Computed values

crystal; case; functional; remark; result
isolated Fe atom on free-standing monolayer 1H-MoS₂ with one ring bounded by three vacant S columns; at the transition state for passing through; r2SCAN+rVV10; -; "distance from the sheet's mid-plane 0.00 Å; Bader charge of Fe -0.12 e; Hirshfeld moment of Fe 2.00 μB; net spin moment 2 μB; shortest Fe-Mo distance 2.21 Å; deformation energy of the sheet 1.06 eV"
one Ru atom on free-standing graphene with a six-atom hole (one ring) whose 6 rim atoms each carry one H; where it lands; r2SCAN+rVV10; this method missed its lab check; distance from the sheet's mid-plane 1.61 Å